According to PBE+D4, a neutral Ga-on-Te antisite (site 1 of 4) in a sheet of Ga3Te2Se (36-atom cell) (remark: doubtful) has a work function φ of 4.60 eV.
At the DFT (r2SCAN) level, a Mo-on-vanadium substitution (Mo_V) in KVH3 [Pm-3m] (1-in-8 replacement) shows a net spin magnetic moment per cell of 1 μB and a maximum atom-resolved spin moment of 2.647 μB.
According to optB88-vdW, a Si-on-Al substitution (Si_Al) (next to 8 Al, 2 Ta and 2 Ti) in TiTaAl6 [P4/mmm] (1-in-24 replacement) has an electronic density of states near the Fermi level (within about 0.4 eV) of 0.282 states/eV per atom.
At the optB88-vdW level, HfZr2TiTe8 [P2/m] (remark: doubtful: the average over energy may be far from the value at the Fermi level itself, and can even change the other way) shows an electronic density of states near the Fermi level (within about 0.4 eV) of 0.340 states/eV per atom.
At the HSE06@PBE level, SnSi3C4 [P-43m] shows a calculated widest DOS gap near the Fermi level EF of 2.549 eV and a calculated occupied-unoccupied gap of 2.549 eV.
According to PBEsol0, Cd2HgS3 [Cm] has a calculated widest DOS gap near the Fermi level EF of 2.170 eV and a calculated occupied-unoccupied gap of 2.170 eV.
According to DFT (PBEsol), the neutral Zn vacancy (V_Zn) (site 5 of 7) in HgZn7S6Se2 [Cm] (32-site supercell, all Δμ = 0 relative to the elemental phases) (remark: doubtful: it includes the strain energy of another functional's geometry) has an energy of formation of 3.53 eV.
According to DFT (r2SCAN), a neutral S antisite on the W site (S_W) (site 1 of 2) in a sheet of NbW2S6 (simulation box of 27 atoms) has an electronic density of states near the Fermi level (within about 0.4 eV) of 0.358 states/eV per atom.